{"compound": "amorphous InGaZnO4", "system": "O atom (bonded to 1 In, 1 Ga and 2 Zn; 3.37 Å from the defect) at an O vacancy holding one H (charge +1; as H on metal; the missing O was bonded to 3 In and 1 Ga; nearest metals In at 2.1 Å, In at 2.2 Å, Ga at 2.3 Å, In at 2.3 Å and Ga at 3.3 Å)", "method": "r²SCAN", "remark": "such values missed their lab check; a learned potential made the glass", "quadrupole coupling C_Q of ¹⁷O [MHz]": -2.96, "field-gradient asymmetry η": 0.73}